[transition-state theory on PBEsol with r²SCAN+rVV10's prefactor] Mo adatom on Cu(111) (remark: the same calculation in r2SCAN+rVV10 missed its lab check on barriers; only a scale, as the barrier is under 3 kT): hop frequency per pathway in the easiest direction at 25 °C = 5.2e+11 s⁻¹, hop frequency per pathway in the easiest direction at 100 °C = 6.1e+11 s⁻¹, hop frequency per pathway in the easiest direction at 250 °C = 7.3e+11 s⁻¹, hop frequency per pathway in the easiest direction at 400 °C = 8.1e+11 s⁻¹
[transition-state theory on PBEsol] single Cu adatom on Ru(0001) with 0.25 ML Ga substituted into the top layer (remark: not checked against measurements; the added element's arrangement is assumed): hop frequency per pathway in the easiest direction at 25 °C = 3.9e+06 s⁻¹, hop frequency per pathway in the easiest direction at 100 °C = 5.3e+07 s⁻¹, hop frequency per pathway in the easiest direction at 250 °C = 1e+09 s⁻¹, hop frequency per pathway in the easiest direction at 400 °C = 5.4e+09 s⁻¹